Calculated properties

HF₂⁻-induced Si–O bond scission in Si(CH₃)F₂–OSiH₃ (low-k OSG cluster model) in aqueous solution, 3 further explicit waters, etchant at 1 mol/L, associative path; ωB97M-V/SMD//B3LYP-D4 (remark: this method missed its lab check); ΔG(separated reactants → reactant complex) at 25 °C: 27.7 kJ mol⁻¹; ΔG of TS1 for Si-F bond formation at 25 °C with respect to the separate reactants: 37.3 kJ mol⁻¹; ΔG for forming the first intermediate, an adduct, from the separate reactants at 25 °C: 21.4 kJ mol⁻¹; relative free energy at 25 °C of the adduct formed as the second intermediate, with the sum of the isolated reactants set to zero: 34.8 kJ mol⁻¹; ΔG(separated reactants → product complex) at 25 °C: 8.3 kJ mol⁻¹
oxidation of the Ge–Ge bond in the Ge model cluster GeH₂(GeH₃)-GeH₃ by aqueous H₂O₂, 6 further explicit waters, etchant at 1 mol/L, one-step oxidation; LC-ωPBE-D3(BJ)/SMD//B3LYP-D4 (remark: this method missed its lab check); ΔG(separated reactants → reactant complex) at 25 °C: 19.8 kJ mol⁻¹; free-energy barrier relative to infinitely separated reactants, 2 Ge-O bonds form, Ge-Ge breaks, O-O breaks, 25 °C: 204.2 kJ mol⁻¹; ΔG(separated reactants → product complex) at 25 °C: -322.3 kJ mol⁻¹
wet-etch step in which aqueous H₃O⁺ breaks the Si-Cl bond of Si(SiH₃)₃-Cl (a model cluster for silicon previously etched with a halogen) by acid hydrolysis, 1 further explicit water, etchant at 1 mol/L, direct path with no adduct; r2SCAN-D4/SMD//B3LYP-D4 (remark: this method missed its lab check; with so few waters the separated reactants lie too high, so the etchant seems too reactive); ΔG(separated reactants → reactant complex) at 25 °C: 35.8 kJ mol⁻¹
H₂SO₅ oxidation of the Si–H bond of the Si model cluster SiH₂(SiH₃)–H in water, 3 further explicit waters, etchant at 1 mol/L, its parts already together, one-step oxidation; ωB97M-V/SMD//B3LYP-D4 (remark: this method missed its lab check); ΔG(separated reactants → reactant complex) at 25 °C: 31.3 kJ mol⁻¹; ΔG(separated reactants → product complex) at 25 °C: -402.5 kJ mol⁻¹
the aqueous cleavage of the Ta-O bond of TaO(OH)2-OTaO(OH)2 (a cluster model of Ta2O5) by HF, 6 further explicit waters, etchant at 1 mol/L, a path on which the metal first binds the new group; ωB97M-V/SMD//B3LYP-D4 (remark: this method missed its lab check; includes the metal's uptake of water; the metal may hold too few waters; forms with a further bridge, which can be much lower, were left out); ΔG(separated reactants → reactant complex) at 25 °C: -109.5 kJ mol⁻¹; relative Gibbs free energy of TS1 (Ta-F bond forming and 2 H transfers, 25 °C, separated reactants set to zero): -76.7 kJ mol⁻¹; ΔG(INT1) at 25 °C relative to separated reactants (scissile bond intact, incoming non-water ligand coordinated to the metal): -144.4 kJ mol⁻¹; ΔG of TS2 vs. separated reactants (H transfer, 25 °C): -100.4 kJ mol⁻¹; Gibbs free energy change at 25 °C from the separated reactants to the second intermediate, with the bond intact and a new non-water ligand on the metal center: -123.5 kJ mol⁻¹; ΔG(TS3, Ta–O cleavage) vs. separated reactants at 25 °C: -81.8 kJ mol⁻¹
aqueous cleavage of the Si-O bond of SiF-O at a bridgehead of the cage Si(OSiH2O)3SiH (a cluster model of SiO2) by HF with H3O⁺, 3 further explicit waters, etchant at 1 mol/L, its parts already together, associative path; PBE0-D3(BJ)/SMD//B3LYP-D4 (remark: this method missed its lab check); ΔG(separated reactants → reactant complex) at 25 °C: 35.8 kJ mol⁻¹; Gibbs free energy difference ΔG at 25 °C of transition state 1 (Si-F formation accompanied by H transfer) with respect to the sum of the isolated reactants: 73.2 kJ mol⁻¹; ΔG for forming the first intermediate, an adduct, from the separate reactants at 25 °C: 61.3 kJ mol⁻¹; relative free energy at 25 °C of the adduct formed as the second intermediate, with the sum of the isolated reactants set to zero: 55.1 kJ mol⁻¹; ΔG(separated reactants → product complex) at 25 °C: 14.7 kJ mol⁻¹
hydrolytic cleavage of the cadmium–selenium bond of the CdSe model compound Cd(OH)(H₂O)₂-SeH by H2O in an aqueous medium, 3 further explicit waters, in pure water, hydrolysis; LC-ωPBE-D3(BJ)/SMD//B3LYP-D4 (remark: this method missed its lab check; includes the metal's uptake of water; the metal may hold too few waters); ΔG(separated reactants → reactant complex) at 25 °C: -2.3 kJ mol⁻¹; free energy change from the separate reactants to the Cd-Se bond-breaking transition state at 25 °C: 52.2 kJ mol⁻¹; ΔG(separated reactants → product complex) at 25 °C: 46.1 kJ mol⁻¹
aqueous-phase scission of the tungsten–oxygen bond in WO₂(OH)-OWO₂OH (a molecular model for WO₃) by the HF₂⁻ ion, 4 further explicit waters, etchant at 1 mol/L, a path on which the metal first binds the new group; ωB97M-V/C-PCM//B3LYP-D4 (remark: this method missed its lab check; includes the metal's uptake of water; the metal may hold too few waters; forms with a further bridge, which can be much lower, were left out); ΔG(separated reactants → reactant complex) at 25 °C: -114.4 kJ mol⁻¹; Gibbs free energy difference ΔG at 25 °C of transition state 1 (W-F formation accompanied by H transfer) with respect to the sum of the isolated reactants: -94.6 kJ mol⁻¹; ΔG(INT1) at 25 °C relative to separated reactants (scissile bond intact, incoming non-water ligand coordinated to the metal): -136.4 kJ mol⁻¹; ΔG of TS2 vs. separated reactants (W–F formation, 25 °C): -105.2 kJ mol⁻¹; Gibbs free energy change at 25 °C from the separated reactants to the second intermediate, with the bond intact and a new non-water ligand on the metal center: -163.7 kJ mol⁻¹; free energy of the H-transfer transition state TS3 relative to the isolated reactants at 25 °C: -92.3 kJ mol⁻¹
etch reaction in which H₃PO₄ in water breaks the Zn-O bond of Zn(OH)(H₂O)₂-OZn(OH)(H₂O)₂ (a cluster mimicking IGZO, ITO or another oxide of In, Ga, Zn or Sn), 3 further explicit waters, etchant at 1 mol/L, a path on which the metal first binds the new group; LC-ωPBE-D3(BJ)/SMD//B3LYP-D4 (remark: this method missed its lab check; includes the metal's uptake of water; the metal may hold too few waters; forms with a further bridge, which can be much lower, were left out); ΔG(separated reactants → reactant complex) at 25 °C: -63.0 kJ mol⁻¹; ΔG of TS1 for Zn-O bond formation at 25 °C with respect to the separate reactants: -54.7 kJ mol⁻¹; ΔG of TS2 vs. separated reactants (Zn–O cleavage, 25 °C): -48.0 kJ mol⁻¹; ΔG(separated reactants → product complex) at 25 °C: -63.7 kJ mol⁻¹
SiF₃-CH₂SiH₃ Si-C bond oxidation by aqueous H₂O₂, cluster model of SiC or SiCO, 3 further explicit waters, etchant at 1 mol/L, multistep oxidation; LC-ωPBE-D3(BJ)/SMD//B3LYP-D4 (remark: this method missed its lab check); ΔG(separated reactants → reactant complex) at 25 °C: 34.6 kJ mol⁻¹; relative Gibbs energy of the intermediate adduct (25 °C, separated reactants taken as zero): 50.7 kJ mol⁻¹; Gibbs energy of the second transition state relative to the separated reactants (Si-O forms, C-O forms, Si-C breaks, O-O breaks and H transfer, 25 °C): 154.3 kJ/mol; ΔG(separated reactants → product complex) at 25 °C: -283.7 kJ mol⁻¹
HF-mediated Si–N bond cleavage in the Si(NH₂)₂(OH)-NHSiH₃ cluster model of SiN_x in water, no further explicit waters, etchant at 1 mol/L, associative path; PBE0-D3(BJ)/SMD//B3LYP-D4 (remark: this method missed its lab check); ΔG(separated reactants → reactant complex) at 25 °C: -17.4 kJ mol⁻¹; ΔG of TS1 for Si-F bond formation at 25 °C with respect to the separate reactants: 12.9 kJ mol⁻¹; ΔG for forming the first intermediate, an adduct, from the separate reactants at 25 °C: -71.0 kJ mol⁻¹; ΔG of TS2 vs. separated reactants (H transfer, 25 °C): 35.2 kJ mol⁻¹; relative free energy at 25 °C of the adduct formed as the second intermediate, with the sum of the isolated reactants set to zero: -6.7 kJ mol⁻¹; ΔG(TS3, Si–N cleavage) vs. separated reactants at 25 °C: -0.2 kJ mol⁻¹
the aqueous cleavage of the Al-P bond of Al(OH)2(H2O)-PH2 (a cluster model of AlP) by OH⁻, 3 further explicit waters, etchant at 1 mol/L, hydrolysis; r2SCAN-D4/SMD//B3LYP-D4 (remark: this method missed its lab check; includes the metal's uptake of water; the metal may hold too few waters); ΔG(separated reactants → reactant complex) at 25 °C: -70.8 kJ mol⁻¹; ΔG_rel of the first saddle point vs. separated reactants, Al-P bond breaking, 25 °C: -39.7 kJ mol⁻¹; free energy of the intermediate referenced to the isolated reactants, bond broken with no new group other than water on the metal, T = 25 °C: -68.4 kJ mol⁻¹; ΔG(separated reactants → product complex) at 25 °C: -138.6 kJ mol⁻¹
NH₃-promoted aqueous hydrolysis of the Si–H bond in a SiH₂(SiH₃)-H cluster representing silicon, 3 further explicit waters, etchant at 1 mol/L, associative path; ωB97M-V/SMD//B3LYP-D4 (remark: this method missed its lab check); ΔG(separated reactants → reactant complex) at 25 °C: 29.9 kJ mol⁻¹; Gibbs free energy difference ΔG at 25 °C of transition state 1 (Si-O formation accompanied by H transfer) with respect to the sum of the isolated reactants: 78.7 kJ mol⁻¹; relative Gibbs energy of the intermediate adduct (25 °C, separated reactants taken as zero): 73.2 kJ mol⁻¹; Gibbs energy of the second transition state relative to the separated reactants (Si-N forms, Si-H breaks and H transfer, 25 °C): 92.4 kJ/mol; ΔG(separated reactants → product complex) at 25 °C: -26.7 kJ mol⁻¹
the aqueous cleavage of the Al-Sb bond of AlCl2(H2O)-SbH2 (a cluster model of AlSb) by HBr, 3 further explicit waters, etchant at 1 mol/L, its parts already together, direct path with no adduct; ωB97M-V/C-PCM//B3LYP-D4 (remark: this method missed its lab check; includes the metal's uptake of water; the metal may hold too few waters); ΔG(separated reactants → reactant complex) at 25 °C: 13.1 kJ mol⁻¹; ΔG(TS1) vs. separated reactants (H transfer, 25 °C): 53.4 kJ mol⁻¹; Gibbs free energy of the intermediate (bond intact, no new ligand other than water on the metal) relative to the separated reactants at 25 °C: -72.9 kJ mol⁻¹; Gibbs energy of TS II relative to the separated reactants, Al–Br bond formation and Al–Sb bond cleavage, 25 °C: -17.9 kJ mol⁻¹; ΔG(separated reactants → product complex) at 25 °C: -72.9 kJ mol⁻¹
B(OH)₂-OSi(OH)₃ + OH⁻ reaction in water (B–O cleavage, borosilicate glass cluster model), no further explicit waters, etchant at 1 mol/L, associative path; ωB97M-V/SMD//B3LYP-D4 (remark: this method missed its lab check; with so few waters the separated reactants lie too high, so the etchant seems too reactive); ΔG(separated reactants → reactant complex) at 25 °C: -69.0 kJ mol⁻¹; Gibbs free energy difference ΔG at 25 °C of transition state 1 (B-O formation accompanied by H transfer) with respect to the sum of the isolated reactants: -26.8 kJ mol⁻¹; relative Gibbs energy of the intermediate adduct (25 °C, separated reactants taken as zero): -74.4 kJ mol⁻¹; ΔG of TS2 vs. separated reactants (B–O cleavage, 25 °C): -21.0 kJ mol⁻¹; ΔG(separated reactants → product complex) at 25 °C: -65.5 kJ mol⁻¹
aqueous cleavage of the Si-H bond of SiH-H on an edge of a ten-atom cage cut from silicon and capped with H, as on a (100) face (a cluster model of silicon) by F⁻ with NH4⁺, 3 further explicit waters, etchant at 1 mol/L, its parts already together, direct path with no adduct; ωB97M-V/SMD//B3LYP-D4 (remark: this method missed its lab check); ΔG(separated reactants → reactant complex) at 25 °C: 27.8 kJ mol⁻¹; transition-state Gibbs energy with respect to the separated reactants at 25 °C (Si-F bond forming, Si-H bond breaking, hydrogen transfer): 96.0 kJ mol⁻¹; ΔG(separated reactants → product complex) at 25 °C: -17.5 kJ mol⁻¹